formula & case & method & remark & H self-force constant along the softest principal axis [eV/Å²] & intermediate principal value of the onsite force-constant tensor Φ$_{ii}$ of the hydrogen atom [eV/Å²] & H self-force constant along the stiffest principal axis [eV/Å²] \\
\hline
c-boron nitride & H on the N site ($\mathrm{H_{N}}$), charge state 0, optimized geometry with off-center H & PBEsol & from a small supercell, whose images affect the defect strongly; rough, as a distortion around the defect is nearly unstable & 3.8 & 3.8 & 33.4 \\